Simulation summary

Formula; Space group; System; Method; Remark; Result
Sr4Cd4SiGe3; #107; -; r²SCAN; -; "calculated density 5.527 g/cc; mean nearest-neighbor separation 3.000 Å; lattice parameter along the a axis 6.434 Å; c-axis length 15.18 Å; mean Sr-site bond distance (CN = 9) 3.347 Å"
BaRu; P63/mmc; -; r²SCAN; -; "calculated density 6.655 g/cc; mean nearest-neighbor separation 2.841 Å; c-axis length 4.690 Å; mean Ru-site bond distance (CN = 2) 2.345 Å"
Pb3Ge2S2Se3; #160; -; r²SCAN; -; "calculated density 6.849 g/cc; mean nearest-neighbor separation 2.810 Å; lattice parameter along the a axis 4.127 Å; c-axis length 52.66 Å; mean Ge-site bond distance (CN = 6) 2.859 Å"
YIn; #166; -; GGA-PBEsol; -; "calculated density 6.647 g/cc; mean nearest-neighbor separation 3.208 Å; average bond length from In to its 8 closest atoms 3.209 Å"
NiCuTe; #216; (001)-plane biaxial strain: -1%; r²SCAN; -; "calculated density 8.437 g/cc; mean nearest-neighbor separation 2.519 Å; shortest Ni–neighbor distance in the first coordination shell 2.519 Å; largest Ni–ligand distance in the first coordination shell 2.519 Å; out-of-plane strain ε⊥ for the (001) orientation 1.514 %"
Mg5S4Te; #160; -; r²SCAN; -; "calculated density 2.542 g/cc; mean nearest-neighbor separation 2.479 Å; lattice parameter along the a axis 4.114 Å; c-axis length 50.44 Å; mean Mg-site bond distance (CN = 4) 2.525 Å"
Ga4SbAs3; Cm; -; r²SCAN; -; "calculated density 5.357 g/cc; mean nearest-neighbor separation 2.480 Å; lattice parameter along the a axis 15.20 Å; b-axis length 4.079 Å; c-axis length 7.063 Å; lattice angle β of the conventional cell 117.7 degrees"
La2GaSi2Ge; P-6m2; -; r²SCAN; -; "calculated density 5.808 g/cc; mean nearest-neighbor separation 2.709 Å; lattice parameter along the a axis 4.231 Å; c-axis length 8.784 Å; mean Si-site bond distance (CN = 3) 2.443 Å"
BaSrZr2O6; #121; -; r²SCAN; -; "calculated density 5.809 g/cc; mean nearest-neighbor separation 2.223 Å; lattice parameter along the a axis 5.851 Å; c-axis length 8.408 Å; average bond length from Ba to its 12 closest atoms 2.953 Å; average bond length from Sr to its 12 closest atoms 2.945 Å"
InAlGaAs2P; #8; -; HSE; -; "calculated density 4.556 g/cc; mean nearest-neighbor separation 2.467 Å; lattice parameter along the a axis 21.21 Å; b-axis length 4.065 Å; c-axis length 7.032 Å; lattice angle β of the conventional cell 109.3 degrees"
CsK3H3Br; Pmmm; -; r²SCAN; -; "calculated density 2.348 g/cc; mean nearest-neighbor separation 2.997 Å; lattice parameter along the a axis 4.290 Å; b-axis length 6.312 Å; c-axis length 8.701 Å; average bond length from Cs to its 6 closest atoms 3.142 Å"
Hg4TeS3; P-43m; -; GGA-PBEsol; -; "calculated density 7.699 g/cc; mean nearest-neighbor separation 2.599 Å; lattice parameter along the a axis 6.049 Å; average bond length from Te to its 4 closest atoms 2.760 Å; average bond length from S to its 4 closest atoms 2.576 Å"
TaNbIr4Al6; #139; -; r²SCAN; -; "calculated density 11.53 g/cc; mean nearest-neighbor separation 2.623 Å; lattice parameter along the a axis 4.164 Å; c-axis length 20.02 Å; mean Ir-site bond distance (CN = 8) 2.582 Å"
Zr6MoSn; #200; -; r²SCAN; -; "calculated density 7.323 g/cc; mean nearest-neighbor separation 2.820 Å; lattice parameter along the a axis 5.570 Å; mean Zr-site bond distance (CN = 14) 3.237 Å"
Sm6ZnCu2Al3; #65; -; GGA-PBEsol; -; "calculated density 6.925 g/cc; mean nearest-neighbor separation 3.074 Å; lattice parameter along the a axis 5.026 Å; b-axis length 15.09 Å; c-axis length 7.434 Å; average bond length from Zn to its 8 closest atoms 3.090 Å"
MgHfRuAu; #216; -; r²SCAN; -; "calculated density 12.22 g/cc; mean nearest-neighbor separation 2.806 Å; lattice parameter along the a axis 6.481 Å; mean Au-site bond distance (CN = 8) 2.806 Å"
AuAlSeS; P2; -; HSE; -; "calculated density 6.830 g/cc; mean nearest-neighbor separation 2.379 Å; lattice parameter along the a axis 6.293 Å; b-axis length 3.667 Å; c-axis length 7.111 Å; lattice angle β of the conventional cell 96.97 degrees"
TaGe; #63; -; r²SCAN; -; "calculated density 12.59 g/cc; mean nearest-neighbor separation 2.598 Å; lattice parameter along the a axis 3.335 Å; b-axis length 9.341 Å; c-axis length 4.294 Å; mean Ta-site bond distance (CN = 7) 2.701 Å"
magnesium fluorozirconate; #148; -; GGA-PBEsol; -; "calculated density 2.992 g/cc; mean nearest-neighbor separation 1.990 Å; lattice parameter along the a axis 5.648 Å; c-axis length 13.84 Å; mean Zr-site bond distance (CN = 6) 2.007 Å"
Fe2Pt3; #139; -; r²SCAN; -; "calculated density 16.31 g/cc; mean nearest-neighbor separation 2.654 Å; lattice parameter along the a axis 2.744 Å; c-axis length 18.86 Å; mean Pt-site bond distance (CN = 12) 2.737 Å"
In2SbTe; #123; -; GGA-PBEsol; -; "calculated density 7.042 g/cc; mean nearest-neighbor separation 3.029 Å; lattice parameter along the a axis 4.318 Å; c-axis length 6.058 Å; mean In-site bond distance (CN = 6) 3.045 Å"
CsRbThPbS4; #10; -; r²SCAN; -; "calculated density 5.207 g/cc; mean nearest-neighbor separation 2.983 Å; lattice parameter along the a axis 7.499 Å; b-axis length 4.279 Å; c-axis length 8.162 Å; lattice angle β of the conventional cell 106.9 degrees"
Y6Al2CrN3; #12; -; r²SCAN; not the ground state; "calculated density 4.666 g/cc; mean nearest-neighbor separation 2.592 Å; lattice parameter along the a axis 6.038 Å; b-axis length 10.46 Å; c-axis length 7.942 Å; lattice angle β of the conventional cell 104.8 degrees"
KScPo2; P63/mmc; -; r²SCAN; -; "calculated density 5.906 g/cc; mean nearest-neighbor separation 3.181 Å; lattice parameter along the a axis 4.411 Å; c-axis length 16.76 Å; mean Sc-site bond distance (CN = 6) 3.049 Å"
BaTl2Se4; Cccm; -; r²SCAN; -; "calculated density 6.213 g/cc; mean nearest-neighbor separation 2.750 Å; lattice parameter along the a axis 6.984 Å; b-axis length 11.37 Å; c-axis length 11.61 Å; mean Se-site bond distance (CN = 2) 2.698 Å"
Hg3S2Te; #119; -; r²SCAN; -; "calculated density 7.543 g/cc; mean nearest-neighbor separation 2.632 Å; lattice parameter along the a axis 4.376 Å; c-axis length 18.24 Å; mean Hg-site bond distance (CN = 4) 2.668 Å"
CdHg2Se3; #156; -; r²SCAN; -; "calculated density 7.085 g/cc; mean nearest-neighbor separation 2.667 Å; lattice parameter along the a axis 4.364 Å; c-axis length 10.67 Å; mean Se-site bond distance (CN = 4) 2.670 Å"
Cs2Cu2Cl2IBr; #38; -; r²SCAN; -; "calculated density 4.345 g/cc; mean nearest-neighbor separation 2.690 Å; lattice parameter along the a axis 7.498 Å; b-axis length 4.385 Å; c-axis length 15.59 Å; average bond length from Br to its 2 closest atoms 2.485 Å"
Sr3PbS4; #123; -; r²SCAN; -; "calculated density 4.536 g/cc; mean nearest-neighbor separation 3.004 Å; lattice parameter along the a axis 4.260 Å; c-axis length 12.07 Å; mean S-site bond distance (CN = 6) 3.014 Å"
In2Ga2TiN5; #160; -; r²SCAN; -; "calculated density 6.106 g/cc; mean nearest-neighbor separation 1.990 Å; lattice parameter along the a axis 3.336 Å; c-axis length 41.23 Å; mean Ti-site bond distance (CN = 4) 2.015 Å"
D022 MoNi3; I4/mmm; -; r²SCAN; -; "calculated density 9.773 g/cc; mean nearest-neighbor separation 2.506 Å; lattice parameter along the a axis 3.543 Å; c-axis length 7.363 Å; mean Mo-site bond distance (CN = 12) 2.538 Å"
FrAlO2; #227; -; GGA-PBEsol; -; "calculated density 6.854 g/cc; mean nearest-neighbor separation 2.175 Å; lattice parameter along the a axis 8.176 Å; mean Al-site bond distance (CN = 4) 1.770 Å"